Relaxed structures from a DFT study of Co(CH2CHCH2)(CO)3 adsorbed on Co/Si-terminated CoSi(100) precovered with 5.1 CH3 per nm²

They can include metastable forms and reference structures, such as a clean host or a free molecule. Learned potentials proposed many of the starting structures, and made any amorphous part.

A slab (C14Co65H29O3Si64), relaxed in rev-vdW-DF2 with the first 64 atoms held:
175
Lattice="12.4992 0 0 0 12.4992 0 0 0 27.5" pbc="T T F"
Co 0 2.219 6
Co 6.25 2.219 6
Co 3.125 5.344 6
Co 9.374 5.344 6
Co 0 8.469 6
Co 6.25 8.469 6
Co 3.125 11.594 6
Co 9.374 11.594 6
Si 0.983 0 6.055
Si 7.232 0 6.055
Si 4.107 3.125 6.055
Si 10.357 3.125 6.055
Si 0.983 6.25 6.055
Si 7.232 6.25 6.055
Si 4.107 9.374 6.055
Si 10.357 9.374 6.055
Si 4.687 0.58 6.874
Si 10.937 0.58 6.874
Co 2.468 1.562 6.929
Co 8.718 1.562 6.929
Si 1.562 3.704 6.874
Si 7.812 3.704 6.874
Co 5.593 4.687 6.929
Co 11.842 4.687 6.929
Si 4.687 6.829 6.874
Si 10.937 6.829 6.874
Co 2.468 7.812 6.929
Co 8.718 7.812 6.929
Si 1.562 9.954 6.874
Si 7.812 9.954 6.874
Co 5.593 10.937 6.929
Co 11.842 10.937 6.929
Co 4.687 2.468 8.21
Co 10.937 2.468 8.21
Co 1.562 5.593 8.21
Co 7.812 5.593 8.21
Co 4.687 8.718 8.21
Co 10.937 8.718 8.21
Co 1.562 11.842 8.21
Co 7.812 11.842 8.21
Si 0.58 1.562 8.264
Si 6.829 1.562 8.264
Si 3.704 4.687 8.264
Si 9.954 4.687 8.264
Si 0.58 7.812 8.264
Si 6.829 7.812 8.264
Si 3.704 10.937 8.264
Si 9.954 10.937 8.264
Co 5.344 0 9.138
Co 11.594 0 9.138
Si 3.125 0.983 9.084
Si 9.374 0.983 9.084
Co 2.219 3.125 9.138
Co 8.469 3.125 9.138
Si 0 4.107 9.084
Si 6.25 4.107 9.084
Co 5.344 6.25 9.138
Co 11.594 6.25 9.138
Si 3.125 7.232 9.084
Si 9.374 7.232 9.084
Co 2.219 9.374 9.138
Co 8.469 9.374 9.138
Si 0 10.357 9.084
Si 6.25 10.357 9.084
Co 0.021 2.228 10.405
Co 6.276 2.222 10.405
Co 3.134 5.355 10.414
Co 9.39 5.363 10.405
Co 0.008 8.479 10.41
Co 6.256 8.48 10.429
Co 3.148 11.586 10.424
Co 9.398 11.598 10.41
Si 4.108 3.125 10.472
Si 10.361 3.124 10.472
Si 0.98 6.242 10.492
Si 7.229 6.256 10.502
Si 4.101 9.357 10.522
Si 10.36 9.381 10.486
Si 0.989 12.488 10.475
Si 7.241 12.491 10.479
Si 4.704 0.542 11.303
Si 10.961 0.555 11.303
Co 2.481 1.513 11.323
Co 8.745 1.506 11.346
Si 1.563 3.675 11.321
Si 7.841 3.685 11.303
Co 5.62 4.633 11.348
Co 11.843 4.654 11.342
Si 4.689 6.801 11.339
Si 10.927 6.82 11.317
Si 1.563 9.927 11.327
Si 7.828 9.946 11.309
Co 11.855 10.925 11.321
Co 2.48 7.771 11.366
Co 8.706 7.833 11.373
Co 5.595 10.915 11.382
Co 4.723 2.43 12.521
Co 10.964 2.447 12.533
Co 1.551 5.569 12.577
Co 7.872 5.602 12.583
Co 4.701 8.703 12.644
Co 10.969 8.748 12.574
Co 7.863 11.821 12.564
Co 1.601 11.853 12.563
Si 6.832 1.579 12.727
Si 0.569 1.573 12.781
Si 9.974 4.633 12.776
Si 3.674 4.7 12.757
Si 6.848 7.734 12.845
Si 0.584 7.763 12.781
Si 3.706 10.917 12.884
Si 9.994 10.945 12.854
Co 2.275 3.041 13.382
Co 8.49 3.049 13.4
Co 5.363 6.142 13.41
Co 11.593 6.175 13.403
Co 2.222 9.282 13.434
Si 3.216 0.907 13.541
Si 6.319 10.203 13.501
Co 5.408 12.43 13.507
Co 11.647 12.396 13.499
Si 9.524 0.917 13.593
Si 6.393 4.029 13.571
Si 9.467 7.175 13.586
Co 8.528 9.33 13.605
Si 0.099 10.315 13.593
Si 0.131 4.033 13.728
Si 3.211 7.129 13.75
C 6.208 11.566 15.116
C 2.745 1.693 15.236
C 8.812 1.659 15.222
H 2.397 2.79 15.191
H 8.432 2.754 15.16
H 5.306 5.741 15.226
H 11.424 6.193 15.152
C 10.33 6.561 15.217
H 2.04 9.297 15.195
C 9.179 9.584 15.243
C 0.964 9.711 15.23
C 5.744 4.682 15.261
H 5.553 7.96 15.395
O 5.657 0.093 15.504
C 11.739 0.089 15.485
H 7.959 1.109 15.634
C 12.24 3.756 15.591
C 2.719 6.725 15.572
H 4.938 4.067 15.687
H 9.781 5.724 15.671
H 1.643 6.892 15.733
H 0.372 8.927 15.719
H 11.47 1.103 15.8
H 1.944 1.166 15.77
H 3.659 1.731 15.846
H 11.16 3.797 15.796
H 2.931 5.664 15.778
Co 7.059 10.093 15.77
H 0.281 12.406 15.793
H 0.12 2.78 15.922
H 10.423 7.408 15.908
H 1.061 10.591 15.881
H 9.614 1.726 15.97
H 6.589 4.762 15.961
O 10.047 9.615 16.042
H 11.092 11.866 16.005
H 0.246 4.54 16.18
H 3.287 7.347 16.283
H 7.795 7.392 16.299
C 5.936 8.485 16.277
H 4.346 9.955 16.253
C 5.272 9.644 16.746
C 7.212 8.182 16.777
C 7.824 11.018 17.086
H 7.494 8.433 17.8
H 5.389 9.979 17.779
O 8.242 11.698 17.919

A slab (C14Co65H29O3Si64), relaxed in rev-vdW-DF2 with the first 64 atoms held:
175
Lattice="12.4992 0 0 0 12.4992 0 0 0 27.5" pbc="T T F"
Co 0 2.219 6
Co 6.25 2.219 6
Co 3.125 5.344 6
Co 9.374 5.344 6
Co 0 8.469 6
Co 6.25 8.469 6
Co 3.125 11.594 6
Co 9.374 11.594 6
Si 0.983 0 6.055
Si 7.232 0 6.055
Si 4.107 3.125 6.055
Si 10.357 3.125 6.055
Si 0.983 6.25 6.055
Si 7.232 6.25 6.055
Si 4.107 9.374 6.055
Si 10.357 9.374 6.055
Si 4.687 0.58 6.874
Si 10.937 0.58 6.874
Co 2.468 1.562 6.929
Co 8.718 1.562 6.929
Si 1.562 3.704 6.874
Si 7.812 3.704 6.874
Co 5.593 4.687 6.929
Co 11.842 4.687 6.929
Si 4.687 6.829 6.874
Si 10.937 6.829 6.874
Co 2.468 7.812 6.929
Co 8.718 7.812 6.929
Si 1.562 9.954 6.874
Si 7.812 9.954 6.874
Co 5.593 10.937 6.929
Co 11.842 10.937 6.929
Co 4.687 2.468 8.21
Co 10.937 2.468 8.21
Co 1.562 5.593 8.21
Co 7.812 5.593 8.21
Co 4.687 8.718 8.21
Co 10.937 8.718 8.21
Co 1.562 11.842 8.21
Co 7.812 11.842 8.21
Si 0.58 1.562 8.264
Si 6.829 1.562 8.264
Si 3.704 4.687 8.264
Si 9.954 4.687 8.264
Si 0.58 7.812 8.264
Si 6.829 7.812 8.264
Si 3.704 10.937 8.264
Si 9.954 10.937 8.264
Co 5.344 0 9.138
Co 11.594 0 9.138
Si 3.125 0.983 9.084
Si 9.374 0.983 9.084
Co 2.219 3.125 9.138
Co 8.469 3.125 9.138
Si 0 4.107 9.084
Si 6.25 4.107 9.084
Co 5.344 6.25 9.138
Co 11.594 6.25 9.138
Si 3.125 7.232 9.084
Si 9.374 7.232 9.084
Co 2.219 9.374 9.138
Co 8.469 9.374 9.138
Si 0 10.357 9.084
Si 6.25 10.357 9.084
Co 0.023 2.238 10.407
Co 6.272 2.227 10.41
Co 3.133 5.349 10.421
Co 9.401 5.365 10.413
Co 0.006 8.468 10.421
Co 6.269 8.482 10.42
Co 3.149 11.593 10.415
Co 9.392 11.595 10.411
Si 7.237 0.005 10.469
Si 4.105 3.122 10.481
Si 10.36 3.139 10.475
Si 0.975 6.232 10.509
Si 7.234 6.255 10.484
Si 4.107 9.367 10.49
Si 10.354 9.366 10.488
Si 0.99 12.487 10.481
Si 4.71 0.554 11.313
Si 10.963 0.558 11.299
Co 2.493 1.505 11.34
Co 8.738 1.527 11.33
Si 1.572 3.678 11.329
Si 7.839 3.678 11.306
Si 4.708 6.796 11.32
Si 10.936 6.818 11.322
Si 1.589 9.925 11.315
Si 7.811 9.942 11.321
Co 11.88 10.891 11.334
Co 5.604 4.639 11.353
Co 11.852 4.666 11.375
Co 2.49 7.757 11.357
Co 8.71 7.797 11.406
Co 5.581 10.942 11.359
Co 4.724 2.437 12.542
Co 10.956 2.468 12.525
Co 7.838 5.573 12.538
Co 7.836 11.869 12.549
Co 1.576 5.579 12.61
Co 4.716 8.717 12.576
Co 10.925 8.729 12.581
Co 1.602 11.845 12.566
Si 9.967 10.975 12.712
Si 0.561 1.573 12.754
Si 6.84 1.576 12.764
Si 3.691 4.674 12.789
Si 9.968 4.697 12.82
Si 0.563 7.814 12.761
Si 6.834 7.784 12.815
Si 3.694 10.925 12.849
Co 2.266 3.033 13.394
Co 8.493 3.061 13.421
Co 5.354 6.175 13.427
Co 2.217 9.285 13.425
Co 11.611 12.43 13.408
Co 11.661 6.201 13.464
Co 8.482 9.415 13.498
Si 6.266 10.261 13.501
Si 3.241 0.896 13.579
Si 9.512 0.939 13.571
Si 6.377 4.038 13.583
Si 3.236 7.151 13.598
Si 0.112 10.29 13.587
Co 5.441 12.444 13.585
Si 0.131 4.019 13.713
Si 9.484 7.132 13.684
C 7.758 10.292 15.11
C 2.558 1.629 15.225
C 8.929 1.738 15.228
H 2.19 2.721 15.169
H 8.505 2.819 15.188
C 5.721 4.756 15.249
H 5.295 5.829 15.218
H 2.151 8.967 15.202
H 11.584 12.139 15.198
C 5.649 0.539 15.266
C 2.61 7.904 15.255
C 12.007 11.062 15.252
C 11.848 6.665 15.391
C 12.121 3.576 15.517
C 8.789 6.867 15.459
H 7.713 7.086 15.489
O 8.812 9.817 15.509
H 3.654 10.636 15.525
H 1.696 1.071 15.617
H 11.762 7.739 15.617
H 5.342 8.615 15.562
H 8.138 1.179 15.735
H 12.211 2.488 15.655
H 11.086 3.877 15.729
H 4.912 4.149 15.678
H 8.932 5.807 15.723
H 0.335 6.302 15.709
H 1.814 7.314 15.721
H 11.203 10.49 15.733
Co 6.227 11.07 15.768
H 9.811 1.834 15.876
H 6.567 4.828 15.948
H 0.379 11.157 15.918
O 5.608 1.456 16.018
H 3.368 1.687 15.963
H 11.092 6.12 15.969
H 3.448 8.02 15.952
H 0.29 4.087 16.228
H 9.304 7.5 16.193
C 5.758 9.12 16.437
C 4.162 10.968 16.434
H 6.539 8.573 16.969
H 3.721 11.822 16.95
C 5.019 10.106 17.133
C 7.146 11.782 17.116
O 7.834 12.154 17.965
H 5.262 10.317 18.177

A slab (C14Co65H29O3Si64), relaxed in rev-vdW-DF2 with the first 64 atoms held:
175
Lattice="12.4992 0 0 0 12.4992 0 0 0 27.5" pbc="T T F"
Co 0 2.219 6
Co 6.25 2.219 6
Co 3.125 5.344 6
Co 9.374 5.344 6
Co 0 8.469 6
Co 6.25 8.469 6
Co 3.125 11.594 6
Co 9.374 11.594 6
Si 0.983 0 6.055
Si 7.232 0 6.055
Si 4.107 3.125 6.055
Si 10.357 3.125 6.055
Si 0.983 6.25 6.055
Si 7.232 6.25 6.055
Si 4.107 9.374 6.055
Si 10.357 9.374 6.055
Si 4.687 0.58 6.874
Si 10.937 0.58 6.874
Co 2.468 1.562 6.929
Co 8.718 1.562 6.929
Si 1.562 3.704 6.874
Si 7.812 3.704 6.874
Co 5.593 4.687 6.929
Co 11.842 4.687 6.929
Si 4.687 6.829 6.874
Si 10.937 6.829 6.874
Co 2.468 7.812 6.929
Co 8.718 7.812 6.929
Si 1.562 9.954 6.874
Si 7.812 9.954 6.874
Co 5.593 10.937 6.929
Co 11.842 10.937 6.929
Co 4.687 2.468 8.21
Co 10.937 2.468 8.21
Co 1.562 5.593 8.21
Co 7.812 5.593 8.21
Co 4.687 8.718 8.21
Co 10.937 8.718 8.21
Co 1.562 11.842 8.21
Co 7.812 11.842 8.21
Si 0.58 1.562 8.264
Si 6.829 1.562 8.264
Si 3.704 4.687 8.264
Si 9.954 4.687 8.264
Si 0.58 7.812 8.264
Si 6.829 7.812 8.264
Si 3.704 10.937 8.264
Si 9.954 10.937 8.264
Co 5.344 0 9.138
Co 11.594 0 9.138
Si 3.125 0.983 9.084
Si 9.374 0.983 9.084
Co 2.219 3.125 9.138
Co 8.469 3.125 9.138
Si 0 4.107 9.084
Si 6.25 4.107 9.084
Co 5.344 6.25 9.138
Co 11.594 6.25 9.138
Si 3.125 7.232 9.084
Si 9.374 7.232 9.084
Co 2.219 9.374 9.138
Co 8.469 9.374 9.138
Si 0 10.357 9.084
Si 6.25 10.357 9.084
Co 0.03 2.207 10.428
Co 6.267 2.226 10.405
Co 3.144 5.378 10.411
Co 9.388 5.358 10.402
Co 0.012 8.48 10.419
Co 6.256 8.474 10.425
Co 3.104 11.586 10.438
Co 9.41 11.594 10.426
Si 4.107 3.129 10.472
Si 10.365 3.11 10.479
Si 0.983 6.264 10.486
Si 7.225 6.26 10.479
Si 4.104 9.352 10.513
Si 10.344 9.358 10.498
Si 0.983 12.495 10.521
Si 7.24 12.497 10.456
Si 4.697 0.568 11.291
Si 10.963 0.565 11.33
Co 8.753 1.517 11.327
Si 1.588 3.671 11.3
Si 7.833 3.677 11.298
Co 11.858 4.617 11.341
Co 5.601 4.657 11.323
Si 4.694 6.818 11.342
Si 10.948 6.766 11.316
Si 1.571 9.948 11.315
Si 7.828 9.927 11.309
Co 5.62 10.886 11.334
Co 11.86 10.952 11.336
Co 2.493 1.511 11.377
Co 2.463 7.813 11.411
Co 8.715 7.784 11.381
Co 1.588 5.565 12.532
Co 7.831 5.58 12.521
Co 7.838 11.854 12.516
Co 10.976 2.447 12.569
Co 4.755 2.529 12.557
Co 10.902 8.627 12.582
Co 4.713 8.721 12.635
Si 6.83 1.577 12.724
Si 3.758 10.917 12.745
Si 0.606 1.587 12.833
Si 3.697 4.717 12.771
Si 9.93 4.682 12.762
Si 9.945 10.96 12.838
Co 1.545 11.785 12.819
Si 0.609 7.722 12.853
Si 6.845 7.81 12.851
Co 8.487 3.05 13.403
Co 11.622 6.131 13.406
Co 5.398 6.176 13.403
Si 12.333 10.121 13.364
Co 5.383 12.453 13.363
Co 2.281 3.041 13.482
Co 8.521 9.327 13.471
Si 9.444 0.906 13.589
Si 3.372 1.065 13.597
Si 0.16 4.031 13.587
Si 6.381 4.053 13.567
Co 2.273 9.33 13.569
Si 6.394 10.319 13.597
Co 11.605 12.457 13.601
Si 9.462 7.109 13.717
Si 3.244 7.167 13.773
C 1.938 11.992 14.616
H 5.375 12.235 15.137
O 2.746 0.298 15.162
C 8.622 1.615 15.202
H 8.298 2.729 15.159
C 11.958 4.732 15.237
C 5.819 4.811 15.248
H 11.56 5.812 15.195
H 5.452 5.902 15.21
Co 0.806 10.679 15.216
C 5.837 11.176 15.224
C 2.584 9.643 15.343
C 8.798 9.868 15.377
C 11.881 0.778 15.463
H 7.704 1.075 15.47
H 0.291 1.39 15.481
C 2.4 3.109 15.489
C 8.986 6.723 15.539
H 8.747 10.955 15.541
H 11.118 4.145 15.634
C 2.869 6.686 15.587
H 11.023 1.402 15.712
H 5.006 4.259 15.738
H 3.101 5.628 15.736
H 9.075 5.637 15.703
H 9.792 9.513 15.68
H 3.418 2.84 15.817
H 2.181 4.123 15.837
H 7.955 7.033 15.757
H 5.076 10.617 15.778
H 6.7 4.87 15.902
H 1.817 6.865 15.857
C 0.01 9.272 15.949
H 6.723 11.338 15.851
H 1.709 2.425 16
H 0.269 4.796 15.976
H 8.039 9.376 16.006
H 9.309 1.616 16.06
H 9.668 7.248 16.224
H 3.51 7.28 16.252
O 3.244 9.596 16.32
C 11.995 12.078 16.273
O 12.095 8.352 16.514
H 11.059 11.547 16.481
C 0.655 11.694 16.995
H 1.483 12.396 17.101
H 0.543 10.984 17.817

A slab (C14Co65H29O3Si64), relaxed in rev-vdW-DF2 with the first 64 atoms held:
175
Lattice="12.4992 0 0 0 12.4992 0 0 0 27.5" pbc="T T F"
Co 0 2.219 6
Co 6.25 2.219 6
Co 3.125 5.344 6
Co 9.374 5.344 6
Co 0 8.469 6
Co 6.25 8.469 6
Co 3.125 11.594 6
Co 9.374 11.594 6
Si 0.983 0 6.055
Si 7.232 0 6.055
Si 4.107 3.125 6.055
Si 10.357 3.125 6.055
Si 0.983 6.25 6.055
Si 7.232 6.25 6.055
Si 4.107 9.374 6.055
Si 10.357 9.374 6.055
Si 4.687 0.58 6.874
Si 10.937 0.58 6.874
Co 2.468 1.562 6.929
Co 8.718 1.562 6.929
Si 1.562 3.704 6.874
Si 7.812 3.704 6.874
Co 5.593 4.687 6.929
Co 11.842 4.687 6.929
Si 4.687 6.829 6.874
Si 10.937 6.829 6.874
Co 2.468 7.812 6.929
Co 8.718 7.812 6.929
Si 1.562 9.954 6.874
Si 7.812 9.954 6.874
Co 5.593 10.937 6.929
Co 11.842 10.937 6.929
Co 4.687 2.468 8.21
Co 10.937 2.468 8.21
Co 1.562 5.593 8.21
Co 7.812 5.593 8.21
Co 4.687 8.718 8.21
Co 10.937 8.718 8.21
Co 1.562 11.842 8.21
Co 7.812 11.842 8.21
Si 0.58 1.562 8.264
Si 6.829 1.562 8.264
Si 3.704 4.687 8.264
Si 9.954 4.687 8.264
Si 0.58 7.812 8.264
Si 6.829 7.812 8.264
Si 3.704 10.937 8.264
Si 9.954 10.937 8.264
Co 5.344 0 9.138
Co 11.594 0 9.138
Si 3.125 0.983 9.084
Si 9.374 0.983 9.084
Co 2.219 3.125 9.138
Co 8.469 3.125 9.138
Si 0 4.107 9.084
Si 6.25 4.107 9.084
Co 5.344 6.25 9.138
Co 11.594 6.25 9.138
Si 3.125 7.232 9.084
Si 9.374 7.232 9.084
Co 2.219 9.374 9.138
Co 8.469 9.374 9.138
Si 0 10.357 9.084
Si 6.25 10.357 9.084
Co 0.027 2.219 10.412
Co 6.269 2.217 10.416
Co 3.149 5.347 10.408
Co 9.396 5.361 10.407
Co 0.001 8.491 10.416
Co 6.269 8.486 10.419
Co 3.128 11.595 10.424
Co 9.397 11.596 10.422
Si 7.241 0.001 10.476
Si 4.114 3.118 10.475
Si 10.363 3.123 10.471
Si 0.981 6.246 10.472
Si 7.233 6.259 10.481
Si 4.104 9.368 10.492
Si 10.349 9.377 10.504
Si 0.975 12.476 10.515
Si 4.699 0.56 11.314
Si 10.965 0.568 11.306
Co 2.477 1.536 11.315
Co 8.755 1.52 11.34
Si 1.589 3.667 11.31
Si 7.833 3.678 11.3
Co 5.605 4.635 11.347
Co 11.865 4.638 11.333
Si 4.716 6.792 11.317
Si 10.939 6.809 11.316
Co 2.487 7.754 11.345
Si 1.572 9.924 11.333
Si 7.816 9.943 11.331
Co 8.698 7.804 11.396
Co 5.579 10.944 11.356
Co 11.867 10.909 11.392
Co 10.988 2.485 12.542
Co 1.595 5.563 12.526
Co 7.825 5.584 12.536
Co 4.723 2.45 12.563
Co 4.721 8.706 12.575
Co 10.907 8.706 12.585
Co 1.581 11.826 12.641
Co 7.845 11.866 12.561
Si 6.839 1.565 12.765
Si 3.691 4.651 12.777
Si 9.938 4.71 12.756
Si 0.541 7.834 12.751
Si 6.839 7.775 12.837
Si 3.699 10.898 12.829
Si 9.984 10.954 12.79
Si 0.615 1.559 12.85
Co 8.497 3.063 13.401
Co 5.35 6.162 13.431
Co 11.645 6.173 13.375
Co 2.247 9.27 13.404
Si 3.193 0.897 13.459
Co 2.281 2.979 13.536
Co 8.447 9.4 13.524
Si 6.249 10.273 13.5
Co 11.651 12.465 13.472
Si 9.519 0.94 13.58
Si 0.147 4.03 13.574
Si 6.385 4.041 13.582
Si 3.235 7.125 13.57
Co 5.396 12.449 13.591
Si 9.496 7.136 13.685
Si 0.118 10.269 13.743
C 7.662 10.25 15.14
C 8.889 1.733 15.219
H 8.475 2.816 15.165
C 11.967 4.769 15.218
H 5.315 5.845 15.213
H 11.592 5.858 15.161
C 2.495 7.754 15.234
H 2.134 8.844 15.216
C 5.51 0.536 15.29
C 5.766 4.778 15.251
C 11.966 0.539 15.363
H 11.847 1.618 15.54
C 2.374 3.241 15.513
C 9.012 6.82 15.515
H 1.617 7.173 15.548
H 5.195 8.626 15.518
H 3.555 10.63 15.489
H 11.117 4.209 15.633
O 8.692 9.735 15.552
C 12.133 9.879 15.561
H 0.484 0.246 15.664
H 8.071 1.173 15.685
H 4.985 4.172 15.727
H 2.383 4.32 15.736
H 9.142 5.748 15.731
H 7.966 7.091 15.718
H 12.221 8.794 15.723
H 11.102 10.181 15.785
Co 6.132 11.056 15.77
H 9.734 1.823 15.914
H 3.307 2.789 15.878
H 0.287 4.82 15.948
H 6.636 4.885 15.914
H 1.531 2.768 16.04
H 3.263 7.749 16.021
H 11.234 12.493 15.981
O 5.408 1.436 16.051
H 9.664 7.409 16.18
H 0.318 10.408 16.243
C 5.621 9.104 16.404
C 4.052 10.963 16.404
H 6.389 8.532 16.928
H 3.609 11.822 16.91
C 4.895 10.093 17.109
C 7.035 11.781 17.123
O 7.714 12.169 17.971
H 5.13 10.29 18.159

A slab (C14Co65H29O3Si64), relaxed in rev-vdW-DF2 with the first 64 atoms held:
175
Lattice="12.4992 0 0 0 12.4992 0 0 0 27.5" pbc="T T F"
Co 0 2.219 6
Co 6.25 2.219 6
Co 3.125 5.344 6
Co 9.374 5.344 6
Co 0 8.469 6
Co 6.25 8.469 6
Co 3.125 11.594 6
Co 9.374 11.594 6
Si 0.983 0 6.055
Si 7.232 0 6.055
Si 4.107 3.125 6.055
Si 10.357 3.125 6.055
Si 0.983 6.25 6.055
Si 7.232 6.25 6.055
Si 4.107 9.374 6.055
Si 10.357 9.374 6.055
Si 4.687 0.58 6.874
Si 10.937 0.58 6.874
Co 2.468 1.562 6.929
Co 8.718 1.562 6.929
Si 1.562 3.704 6.874
Si 7.812 3.704 6.874
Co 5.593 4.687 6.929
Co 11.842 4.687 6.929
Si 4.687 6.829 6.874
Si 10.937 6.829 6.874
Co 2.468 7.812 6.929
Co 8.718 7.812 6.929
Si 1.562 9.954 6.874
Si 7.812 9.954 6.874
Co 5.593 10.937 6.929
Co 11.842 10.937 6.929
Co 4.687 2.468 8.21
Co 10.937 2.468 8.21
Co 1.562 5.593 8.21
Co 7.812 5.593 8.21
Co 4.687 8.718 8.21
Co 10.937 8.718 8.21
Co 1.562 11.842 8.21
Co 7.812 11.842 8.21
Si 0.58 1.562 8.264
Si 6.829 1.562 8.264
Si 3.704 4.687 8.264
Si 9.954 4.687 8.264
Si 0.58 7.812 8.264
Si 6.829 7.812 8.264
Si 3.704 10.937 8.264
Si 9.954 10.937 8.264
Co 5.344 0 9.138
Co 11.594 0 9.138
Si 3.125 0.983 9.084
Si 9.374 0.983 9.084
Co 2.219 3.125 9.138
Co 8.469 3.125 9.138
Si 0 4.107 9.084
Si 6.25 4.107 9.084
Co 5.344 6.25 9.138
Co 11.594 6.25 9.138
Si 3.125 7.232 9.084
Si 9.374 7.232 9.084
Co 2.219 9.374 9.138
Co 8.469 9.374 9.138
Si 0 10.357 9.084
Si 6.25 10.357 9.084
Co 0.019 2.228 10.414
Co 6.268 2.228 10.415
Co 3.144 5.352 10.414
Co 9.393 5.352 10.414
Co 0.019 8.477 10.414
Co 6.269 8.476 10.414
Co 3.144 11.602 10.414
Co 9.394 11.602 10.413
Si 4.109 3.121 10.486
Si 10.358 3.121 10.485
Si 0.984 6.246 10.485
Si 7.233 6.245 10.486
Si 4.109 9.37 10.484
Si 10.359 9.37 10.485
Si 0.984 12.495 10.485
Si 7.234 12.497 10.484
Si 4.707 0.555 11.32
Si 10.957 0.556 11.319
Co 2.486 1.522 11.349
Co 8.736 1.522 11.349
Si 1.582 3.681 11.319
Si 7.831 3.68 11.321
Co 11.86 4.647 11.349
Si 4.707 6.804 11.32
Si 10.956 6.805 11.319
Co 2.486 7.771 11.349
Co 8.736 7.77 11.348
Si 1.582 9.93 11.32
Si 7.834 9.93 11.316
Co 5.61 10.896 11.347
Co 11.861 10.896 11.349
Co 5.611 4.646 11.351
Co 4.717 2.481 12.563
Co 10.967 2.483 12.561
Co 1.592 5.608 12.562
Co 7.841 5.607 12.563
Co 4.717 8.732 12.56
Co 10.967 8.732 12.561
Co 1.592 11.858 12.562
Co 7.843 11.859 12.559
Si 0.565 1.56 12.789
Si 6.814 1.56 12.793
Si 3.69 4.685 12.791
Si 9.939 4.684 12.79
Si 0.565 7.809 12.791
Si 6.815 7.808 12.789
Si 3.689 10.935 12.791
Si 9.94 10.935 12.789
Co 2.233 3.059 13.422
Co 8.484 3.057 13.424
Co 5.358 6.183 13.423
Co 11.608 6.183 13.422
Co 2.234 9.307 13.421
Co 8.486 9.307 13.417
Co 5.358 12.431 13.423
Co 11.61 12.432 13.421
Si 3.253 0.929 13.589
Si 9.506 0.927 13.581
Si 0.129 4.053 13.583
Si 6.378 4.052 13.588
Si 3.254 7.179 13.585
Si 9.504 7.178 13.584
Si 0.13 10.303 13.585
Si 6.381 10.299 13.569
H 2.183 2.74 15.212
H 8.444 2.725 15.22
H 5.319 5.858 15.218
H 11.571 5.856 15.217
H 2.203 8.991 15.22
H 8.447 8.985 15.214
C 5.753 11.029 15.242
H 5.318 12.101 15.21
H 11.569 12.108 15.214
C 2.603 1.663 15.257
C 8.871 1.651 15.257
C 5.734 4.78 15.26
C 11.988 4.779 15.259
C 2.618 7.914 15.259
C 8.863 7.907 15.259
C 11.98 11.028 15.256
H 1.788 1.073 15.7
H 8.059 1.062 15.706
H 4.92 4.189 15.703
H 11.174 4.19 15.704
H 1.806 7.327 15.711
H 8.048 7.318 15.704
H 4.951 10.43 15.696
H 11.158 10.442 15.692
H 9.728 1.732 15.943
H 0.343 4.855 15.948
H 3.476 7.992 15.945
H 9.717 7.984 15.949
H 6.617 11.117 15.918
H 3.453 1.745 15.95
H 6.587 4.851 15.952
H 0.33 11.097 15.951
O 2.651 11.075 17.239
O 5.988 1.92 17.355
C 3.402 11.61 17.934
C 5.466 1.123 18.004
H 5.555 9.9 18.312
H 6.836 11.213 18.476
C 5.89 10.8 18.83
Co 4.559 12.42 18.989
C 3.358 0.821 19.913
C 5.463 11.056 20.155
H 6.747 0.295 20.393
O 2.585 1.423 20.522
H 4.768 10.391 20.671
C 5.805 12.325 20.68
H 5.401 0.14 21.643
